[CCSD(T)//PBE0-D3(BJ)] gas-phase reaction Be(OEt)2 → Be(OEt) + OEt (remark: not checked against measurements): bond dissociation enthalpy (BDE) at 298 K = 516.9 kJ/mol
[CCSD(T)//PBE0-D3(BJ)] gas-phase reaction MoF5(SMe) → MoF5 + SMe (remark: not checked against measurements): bond dissociation enthalpy (BDE) at 298 K = 133.6 kJ/mol
[r2SCAN-D4//PBE0-D3(BJ)] the gas-phase reaction Pt(Me-amd)2 → Pt(Me-amd) + Me-amd, Me-amd: N,N'-dimethylacetamidinato (remark: not checked against measurements): bond dissociation enthalpy (BDE) at 298 K = 444.5 kJ/mol
[ωB97M-V//PBE0-D3(BJ)] gas-phase reaction AlMe2(OSiH3) → AlMe(OSiH3) + Me (remark: not checked against measurements): bond dissociation enthalpy (BDE) at 298 K = 356.9 kJ/mol, free energy change ΔG for the reaction at 298 K, 1 bar = 318 kJ/mol, free energy change ΔG for the reaction at 500 K, 1 bar = 291 kJ/mol, free energy change ΔG for the reaction at 700 K, 1 bar = 263 kJ/mol